DFT results

| Formula | System | Theory | Remark | Osmium-189 hyperfine tensor eigenvalue closest to zero [MHz] | ¹⁸⁹Os A-tensor principal component (middle by magnitude) [MHz] | Principal ¹⁸⁹Os hyperfine coupling constant of largest magnitude [MHz] |
|---|---|---|---|---|---|---|
| m-hafnium dioxide | osmium atom occupying a hafnium lattice site (Os$_\text{Hf}$), charge +2, spin 1, about C1 symmetry, nucleus: Os with 7 O at 1.88 to 2.09 Å, part of the defect and with the most spin | HSE06 hybrid DFT | transition-metal guests' couplings missed their lab check; much of the isotropic part may be the PAW potential's error; the PAW potential made test molecules' isotropic parts too large; the orbital term is left out, and may be large; the isotropic part lacks core polarization; in a test radical the isotropic part was over 25% off the all-electron value | -262 | -309 | -356 |